Computed values

We ran PBEsol on Ca₂LaIr [Cmcm] and found that its formation energy per atom is -0.36 eV/atom.

We ran AM05 on Hf2InC MAX phase [P63/mmc] (remark: doubtful: it includes the strain energy of another functional's geometry) and found that its formation energy per atom is -0.77 eV/atom.

When C₆H₆N₂O₂S [P1̄] is calculated with rVV10, the formation energy per atom is -0.24 eV/atom.

When argyrodite-type Li₆PSe₅Cl is calculated with SevenNet-0 (machine-learned potential), the formation energy per atom is -0.95 eV/atom.

When YBiIn₂O₆ [P6̄m2] is calculated with PBEsol, the formation energy per atom is -2.04 eV/atom.

When Pt8Al [I4/mmm] is calculated with revTPSS (remark: doubtful: it includes the strain energy of another functional's geometry), the formation energy per atom is -0.32 eV/atom.

When In₃BP₄ [Imm2] is calculated with PET-MAD-S 1.6 (machine-learned potential), the formation energy per atom is 0.09 eV/atom.

When ZnGa3AsTe4 [P1] is calculated with PET-OMAD-S (machine-learned potential), the formation energy per atom is -0.32 eV/atom.

We ran LAK on NbTaIr6 [P-6m2] and found that its formation energy per atom is -0.72 eV/atom.

When SrZn₂F₆ [C2/m] is calculated with RPA@r2SCAN, the formation energy per atom is -3.08 eV/atom.

We ran rMS-RPBEl on In₃AlN₃Sb [P3m1] (remark: doubtful: it includes the strain energy of another functional's geometry) and found that its formation energy per atom is -0.03 eV/atom.

When BiSbS3 [Cc] is calculated with PBEsol, the formation energy per atom is -0.26 eV/atom.

When Rb₂KAs [P6₃/mmc] is calculated with LAK (remark: doubtful: it includes the strain energy of another functional's geometry), the formation energy per atom is -0.40 eV/atom.

When SnSb2O6 [C2/c] is calculated with mBEEF, the formation energy per atom is -1.49 eV/atom.

When Ti₂MnPt₂CoAl₂ [P4̄m2] is calculated with LDA (remark: doubtful: it includes the strain energy of another functional's geometry), the formation energy per atom is -0.77 eV/atom.

We ran optB88-vdW on TiRhCu2Ni2 [Imm2] (remark: doubtful: it includes the strain energy of another functional's geometry) and found that its formation energy per atom is -0.22 eV/atom.

We ran r2SCAN-L on Zr₃Rh₂PdAl₃ [P6̄2m] and found that its formation energy per atom is -0.83 eV/atom.

When ScCuS₂O₈ [C2/m] is calculated with MACE-MPA-0 (machine-learned potential) (remark: doubtful: it relaxed to a cell whose proportions differ from the given one's by over 8%), the formation energy per atom is -1.88 eV/atom.

When YAlCl₆ [C2] is calculated with PBEsol (remark: doubtful: it includes the strain energy of another functional's geometry), the formation energy per atom is -2.08 eV/atom.

We ran r²SCAN on In₂ZrC [P6₃/mmc] and found that its formation energy per atom is 0.62 eV/atom.

When Ni₂Pd₂Si [Cmmm] is calculated with PBEsol, the formation energy per atom is -0.30 eV/atom.

We ran r²SCAN on Pd₂Co₃Pt₂Ni [I4̄m2] and found that its formation energy per atom is -0.07 eV/atom.

When SnCl3F3Si [C2/m] is calculated with LDA (remark: doubtful: it includes the strain energy of another functional's geometry), the formation energy per atom is -1.76 eV/atom.

We ran PET-OMat-S (machine-learned potential) on LiCuGa₂Te₄ [I4̄2m] and found that its formation energy per atom is -0.45 eV/atom.

When EuMg2AgSi [I4mm] is calculated with r²SCAN, the formation energy per atom is -0.36 eV/atom.

We ran PBEsol on YPd₄Cu₂Cd [R3̄m] and found that its formation energy per atom is -0.41 eV/atom.

When Pd₂AuAl [P4/mmm] is calculated with PET-OMAD-S (machine-learned potential), the formation energy per atom is -0.63 eV/atom.

When Ca₂YSe₃ [P3̄m1] is calculated with r²SCAN, the formation energy per atom is -2.22 eV/atom.

When CuLi2IrH6 [P-3m1] is calculated with PBEsol, the formation energy per atom is -0.32 eV/atom.

When CuNbO₃ [R3̄] is calculated with PBEsol, the formation energy per atom is -1.93 eV/atom.

We ran LDA on Y₂Ga₂Se [R3̄m] (remark: doubtful: it includes the strain energy of another functional's geometry) and found that its formation energy per atom is -1.24 eV/atom.

We ran LDA on NbRe₂Se₂Te₄ [P3m1] (remark: doubtful: it includes the strain energy of another functional's geometry) and found that its formation energy per atom is -0.16 eV/atom.